compound & symmetry & functional & result \\
\hline
BaMo$_{3}$Te$_{3}$ & P6$_{3}$/m, No. 176 & r2SCAN+rVV10 & B$_{0}$ 56 GPa \\
ScF$_{3}$ & P6/mmm, No. 191 & PBE0 & total magnetic moment per atom 0.00 μB per atom \\
SrLu$_{2}$SnO$_{6}$ & P2$_{1}$, No. 4 & r²SCAN & D$_{calc}$ 8.21 g/cm³; decomposition energy (negative if stable) 56 meV/atom; cohesive energy (E$_{coh}$) 6.19 eV atom⁻¹ \\
HgVO$_{3}$ & R$\bar{3}$, No. 148 & r2SCAN+U & volume per atom 17.8 A^3/atom \\